Computed values

Crystal; System; Theory; Remark; Result
amorphous In-Ga-Zn-O (In:Ga:Zn = 1:1:4); O atom (bonded to 1 Ga and 3 Zn at 1.90 to 2.15 Å), non-defective cell, melt-quench realization 4; r²SCAN; "such values missed their lab check; a learned potential made the glass"; "quadrupole coupling C_Q of ¹⁷O -2.83 MHz; field-gradient asymmetry η 0.19"
a-InGaZnO₄ (cooling rate 270 K/ps); "O atom (bonded to 1 In and 3 Zn; 2.73 Å from the defect) at an O vacancy holding one H (charge +1; as H on metal; the missing O was bonded to 1 In and 3 Zn; nearest metals Zn at 1.9 Å, Zn at 1.9 Å, Zn at 2.3 Å, In at 2.4 Å and Ga at 3.6 Å)"; LAK on r2SCAN geometries; "such values missed their lab check; a learned potential made the glass"; quadrupole coupling C_Q of ¹⁷O 3.19 MHz
In-Zn-O in the amorphous phase (In:Zn at. ratio 1:3); "O atom (bonded to 1 In and 3 Zn; 3.20 Å from the defect) at an O vacancy holding two H (charge 0; as two H on metals; the missing O was bonded to 3 In and 1 Zn; nearest metals In at 2.1 Å, Zn at 2.1 Å, In at 2.2 Å, In at 2.6 Å and Zn at 2.9 Å)"; LAK on r2SCAN geometries; "such values missed their lab check; a learned potential made the glass"; quadrupole coupling C_Q of ¹⁷O 2.19 MHz
In-Ga-O in the amorphous phase (In:Ga at. ratio 2:1); "O atom (bonded to 3 In and 1 Ga; 2.79 Å from the defect) at interstitial H (charge -1; as a hydroxyl; nearest metals Ga at 2.4 Å, In at 2.6 Å, In at 2.6 Å, Ga at 2.8 Å and In at 2.9 Å)"; r²SCAN; "such values missed their lab check; a learned potential made the glass; metals trap two of the electrons, and in HSE06 such forms are almost never as stable as charge +1; the sign means little, as η is near 1"; "quadrupole coupling C_Q of ¹⁷O 2.87 MHz; field-gradient asymmetry η 0.95"
amorphous In-Ga-Zn-O (In:Ga:Zn = 1:3:6); "O atom (bonded to 1 In, 1 Ga and 2 Zn; 3.55 Å from the defect) at interstitial H (charge +1; as a hydroxyl; nearest metals Ga at 2.4 Å, In at 2.6 Å, In at 2.6 Å, Zn at 2.7 Å and Zn at 2.9 Å)"; HSE06 on r2SCAN geometries; "such values missed their lab check; a learned potential made the glass"; quadrupole coupling C_Q of ¹⁷O -2.68 MHz
amorphous In-Ga-Zn-O (In:Ga:Zn = 2:1:2); O atom (bonded to 2 In, 1 Ga and 1 Zn at 1.82 to 2.36 Å), non-defective cell, melt-quench realization 2; LAK on r2SCAN geometries; "such values missed their lab check; a learned potential made the glass"; quadrupole coupling C_Q of ¹⁷O 2.39 MHz
amorphous In-Ga-Zn-O (In:Ga:Zn = 2:2:1); O atom (bonded to 2 In and 1 Ga at 1.81 to 2.45 Å), non-defective cell, melt-quench realization 6; r²SCAN; "such values missed their lab check; a learned potential made the glass"; "quadrupole coupling C_Q of ¹⁷O 4.54 MHz; field-gradient asymmetry η 0.22"
amorphous In-Ga-Zn oxide (In:Ga:Zn = 1:3:2); "O atom (bonded to 1 In, 1 Ga and 2 Zn; 3.67 Å from the defect) at interstitial H (charge -1; as a hydroxyl; nearest metals Ga at 2.3 Å, Zn at 2.6 Å, Ga at 2.7 Å, Zn at 2.9 Å and Zn at 3.3 Å)"; LAK on r2SCAN geometries; "such values missed their lab check; a learned potential made the glass; metals trap two of the electrons, and in HSE06 such forms are almost never as stable as charge +1"; quadrupole coupling C_Q of ¹⁷O -2.59 MHz
amorphous In-Ga-Zn-O (In:Ga:Zn = 1:1:2); "O atom (bonded to 1 In and 3 Zn; 3.40 Å from the defect) at interstitial H (charge -1; as a hydroxyl; nearest metals Zn at 2.4 Å, Zn at 2.5 Å, In at 2.7 Å, Zn at 2.8 Å and Zn at 3.3 Å)"; LAK on r2SCAN geometries; "such values missed their lab check; a learned potential made the glass; metals trap two of the electrons, and in HSE06 such forms are almost never as stable as charge +1; includes a lasting rearrangement of the glass; the sign means little, as η is near 1"; quadrupole coupling C_Q of ¹⁷O 1.81 MHz
amorphous In-Ga-Zn oxide (In:Ga:Zn = 2:1:1); "O atom (bonded to 3 In and 1 Ga; 3.96 Å from the defect) at interstitial H (charge -1; as H on metal; nearest metals Ga at 1.6 Å, In at 2.1 Å, Ga at 2.9 Å, Ga at 3.3 Å and Ga at 3.7 Å)"; r²SCAN; "such values missed their lab check; a learned potential made the glass; usually not the lowest form at this charge; includes a lasting rearrangement of the glass; the sign means little, as η is near 1"; "quadrupole coupling C_Q of ¹⁷O -1.72 MHz; field-gradient asymmetry η 0.97"
a-Ga₂O₃; "O atom (bonded to 2 Ga; 3.08 Å from the defect) at an O vacancy (charge +2; the missing O was bonded to 4 Ga; nearest metals Ga at 2.1 Å, Ga at 2.2 Å, Ga at 2.3 Å, Ga at 2.4 Å and Ga at 3.3 Å)"; HSE06 on r2SCAN geometries; "such values missed their lab check; a learned potential made the glass"; quadrupole coupling C_Q of ¹⁷O 5.03 MHz
amorphous In-Ga-Zn-O (In:Ga:Zn = 5:1:3); O atom (bonded to 3 In and 1 Zn at 1.98 to 2.39 Å), non-defective cell, melt-quench realization 2; r2SCAN with semicore states; "such values missed their lab check; a learned potential made the glass"; quadrupole coupling C_Q of ¹⁷O 2.98 MHz
In-Zn-O in the amorphous phase (In:Zn at. ratio 5:1); O atom (bonded to 3 In and 1 Zn at 2.01 to 2.27 Å), non-defective cell, melt-quench realization 2; r2SCAN with semicore states; "such values missed their lab check; a learned potential made the glass"; quadrupole coupling C_Q of ¹⁷O 5.20 MHz
In-Ga-O in the amorphous phase (In:Ga at. ratio 1:1); "O atom (bonded to 2 In and 1 Ga; 3.62 Å from the defect) at interstitial H (charge +1; as a hydroxyl; nearest metals Ga at 2.4 Å, In at 2.7 Å, Ga at 3.0 Å, Ga at 3.0 Å and In at 3.1 Å)"; LAK on r2SCAN geometries; "such values missed their lab check; a learned potential made the glass"; quadrupole coupling C_Q of ¹⁷O 4.94 MHz
amorphous In-Ga-Zn oxide (In:Ga:Zn = 10:1:1); O atom (bonded to 4 In at 2.11 to 2.26 Å), defect-free, quenched sample 2; HSE06 on r2SCAN geometries; "such values missed their lab check; a learned potential made the glass"; quadrupole coupling C_Q of ¹⁷O -2.88 MHz
amorphous In-Ga-Zn oxide (In:Ga:Zn = 5:1:6); O atom (bonded to 3 In at 2.10 Å), defect-free, quenched sample 2; HSE06 on r2SCAN geometries; "such values missed their lab check; a learned potential made the glass"; quadrupole coupling C_Q of ¹⁷O 5.14 MHz
amorphous In-Zn oxide (In:Zn = 1:1); "O atom (bonded to 2 In and 2 Zn; 3.98 Å from the defect) at interstitial H (charge -1; as H on metal; nearest metals In at 1.8 Å, In at 2.0 Å, In at 2.9 Å, In at 2.9 Å and In at 3.0 Å)"; LAK on r2SCAN geometries; "such values missed their lab check; a learned potential made the glass; usually not the lowest form at this charge"; quadrupole coupling C_Q of ¹⁷O 1.95 MHz
amorphous In-Ga-Zn-O (In:Ga:Zn = 1:4:1); "O atom (bonded to 2 In and 1 Ga; 3.96 Å from the defect) at an O vacancy (charge 0; the missing O was bonded to 1 In and 2 Ga; nearest metals Ga at 1.3 Å, Ga at 1.6 Å, In at 2.2 Å, In at 3.4 Å and Ga at 3.4 Å)"; r²SCAN; "such values missed their lab check; a learned potential made the glass"; "quadrupole coupling C_Q of ¹⁷O 4.55 MHz; field-gradient asymmetry η 0.83"
amorphous Ga-Zn oxide (Ga:Zn = 2:1); "O atom (bonded to 2 Ga and 1 Zn; 3.89 Å from the defect) at an O vacancy (charge +2; the missing O was bonded to 3 Ga; nearest metals Ga at 2.2 Å, Ga at 2.2 Å, Ga at 2.8 Å, Ga at 3.3 Å and Zn at 3.4 Å)"; LAK on r2SCAN geometries; "such values missed their lab check; a learned potential made the glass; includes a lasting rearrangement of the glass"; quadrupole coupling C_Q of ¹⁷O 5.53 MHz
In-Zn-O in the amorphous phase (In:Zn at. ratio 2:1); "O atom (bonded to 4 In; 3.55 Å from the defect) at interstitial H (charge -1; as a hydroxyl; nearest metals In at 2.5 Å, In at 2.8 Å, In at 2.8 Å, In at 3.1 Å and In at 3.4 Å)"; HSE06 on r2SCAN geometries; "such values missed their lab check; a learned potential made the glass; metals trap two of the electrons, and in HSE06 such forms are almost never as stable as charge +1; includes a lasting rearrangement of the glass"; quadrupole coupling C_Q of ¹⁷O -2.03 MHz
Ga-Zn-O in the amorphous phase (Ga:Zn at. ratio 1:5); "O atom (bonded to 1 Ga and 2 Zn; 3.76 Å from the defect) at interstitial H (charge -1; as H on metal; nearest metals Zn at 1.6 Å, Zn at 1.7 Å, Zn at 3.2 Å, Zn at 3.2 Å and Zn at 3.2 Å)"; HSE06 on r2SCAN geometries; "such values missed their lab check; a learned potential made the glass; usually not the lowest form at this charge"; quadrupole coupling C_Q of ¹⁷O 4.83 MHz